Al2 Ga3 Hf3 (Pmmm) (constrained to the Ti3Ga3Al2 lattice) was studied in PET-OMAD-S (machine-learned potential), where its isotropic shear modulus μ (Hill approximation) equals 91.74 GPa, its Hill Young's modulus EH equals 234.7 GPa, its ν_VRH equals 0.279, its aggregate compressional wave velocity VP equals 5.258 km/s, its transverse wave speed cT in a polycrystalline solid equals 2.910 km/s and its Debye temperature from elastic constants equals 388.8 K.
lithium trisilicate (Li2Si3O7) (Pbcm) (+1.6% uniaxial deformation along [100]) was studied in hybrid DFT (HSE06), where its average electron effective mass equals 0.55 m0.
Within DFT-PBEsol, Mo5 Ti3 (P4/mmm) is found to have a density of states N(E) averaged over approximately EF ± 0.2 eV of 1.042 states/eV per atom and an E − E(Cmmm) of -43.58 meV per atom.
Ga3 Pt5 (Pbam) (-3% uniaxial deformation along [001]) was studied in hybrid DFT (HSE06), where its calculated energy gap equals 0.0 eV.
TaNbN (Cm) (+1.5% biaxial strain in the (001) plane) was studied in DFT-PBEsol, where its volume per atom equals 13 Å³ per atom.
Within AM05, Cu1 Ir1 Ni1 (Imma) (pressure: 4.5 GPa) is found to have a density of states N(E) averaged over approximately EF ± 0.2 eV of 1.585 states/eV per atom, a near-EF spin polarization of -5.62 % and a largest on-site spin moment of 0.260 μ_B.
magnesium aluminum oxide (MgAl2O4) (R3m) (-2.4% uniaxial deformation along [11-20]) was studied in hybrid DFT (HSE06) (remark: doubtful), where its hole conductivity effective mass (directional harmonic mean) equals 1.814 m0.
Ge1 Sb2 Se6 Si1 (R3) was studied in rev-vdW-DF2, where its volume per atom equals 27 Å³ per atom.
Within DFT-PBEsol, Pb3ZnS4 (P-43m) is found to have a calculated energy gap of 0.0 eV.
Br2 S1 Sn2 (R-3m) was studied in rev-vdW-DF2, where its formation energy from the elements equals -0.8 eV/atom.
Mn2Cl2BrI (R3m) (+0.5% uniaxial strain along [0001]) was studied in rev-vdW-DF2, where its calculated energy gap equals 0.6 eV.
3R-tantalum carbosulfide (+3% biaxial strain parallel to (0001), zero out-of-plane strain) was studied in HSE06+D3(BJ), where its calculated energy gap equals 0.0 eV.
Cd1 S2 Se3 Zn4 (Imm2) was studied in TM, where its average electron effective mass equals 0.13 m0.
Within SCAN, C15 NbCr2 (pressure: 1.5 GPa) is found to have a calculated energy gap of 0.0 eV.
Within DFT (r2SCAN), Ag1 Co1 Ta1 (Cmcm) (-1.6% uniaxial deformation along [010]) is found to have an a of 2.943 Å, a b-axis length of 15.72 Å, a lattice parameter c of 3.938 Å, a crystallographic density Dx of 12.68 g cm⁻³, an average nearest-neighbour interatomic distance of 2.513 Å and a smallest first-neighbour distance of silver of 2.533 Å.
Within r2SCAN-L, Al2 Mn1 Si1 (P6_3/mmc) is found to have a density of states N(E) averaged over approximately EF ± 0.2 eV of 0.453 states/eV per atom.